{"formula": "ZrAgAl", "sg": "#194", "case": "(11-20) surface plane, 9.1-Å-thick slab", "xc": "HSE06", "DOS within ~0.2 eV of E_F [states/eV per atom]": 0.770}
{"formula": "Mo2Ru3Ni", "sg": "#156", "case": "(11-20) surface plane, 8.1-Å-thick slab", "xc": "r²SCAN", "DOS within ~0.2 eV of E_F [states/eV per atom]": 1.113}